First-principles data

We ran r²SCAN on BaMg2CoGa [P4/mmm] and found that its ρλ along the worst axis is 56.8 ×10⁻¹⁶ Ω m².
When In$_{5}$ZnRh$_{6}$ [No. 65] is calculated with r²SCAN, the ρλ along the worst axis is 22.5 ×10⁻¹⁶ Ω m².
We ran r²SCAN on Sc3Pt2Ga4 [C2/m] and found that its ρλ along the worst axis is 31.6 ×10⁻¹⁶ Ω m².
We ran r²SCAN on V2Pd8As [Immm] and found that its ρλ along the worst axis is 43.8 ×10⁻¹⁶ Ω m².
We ran r²SCAN on Ni$_{2}$ScYB$_{2}$C$_{2}$ [No. 99] and found that its ρλ along the worst axis is 26.8 ×10⁻¹⁶ Ω m².
When Ir$_{5}$V [No. 65] is calculated with r²SCAN, the ρλ along the worst axis is 14.0 ×10⁻¹⁶ Ω m².
When PtMoSi [No. 62] is calculated with r²SCAN, the ρλ along the worst axis is 29.4 ×10⁻¹⁶ Ω m².
When PdCo$_{3}$Hf$_{8}$ [No. 21] is calculated with r²SCAN, the ρλ along the worst axis is 32.9 ×10⁻¹⁶ Ω m² and the charge-current spin polarization P$_{j}$ is -33 %.